Simulation summary

compound & symmetry & method & result \\
\hline
Sc3CrC4 & Immm, orthorhombic & r²SCAN & bulk modulus K 174 GPa \\
Fr3KPt2BiSb3 & Pm, monoclinic & r²SCAN+rVV10, under hydrostatic pressure & bulk modulus from hydrostatic compression 16 GPa \\
VPt2Sb3 & Pm, monoclinic & r²SCAN+rVV10 & theoretical energy gap 0.0 eV \\
BaTh2P2Se2 & I-4, tetragonal & r²SCAN+rVV10 & atomic volume 26 Å³ per atom \\
Na4Li2Co2O5 & P4_2/mnm, tetragonal & r²SCAN+U & theoretical density 2.89 g cm⁻³; signed distance to the hull of all other phases (positive above) 151 meV per atom \\
CuGe2O5 & Pmma & r²SCAN & theoretical density 6.15 g cm⁻³; signed distance to the hull of all other phases (positive above) 63 meV per atom; cohesive energy 4.73 eV per atom \\
GdAsO3 & Cm, monoclinic & r²SCAN & atomic volume 15 Å³ per atom \\
MnWSiS6 & P2_1/c, monoclinic & r²SCAN+rVV10 & magnetization M 0.0 μ_B/atom \\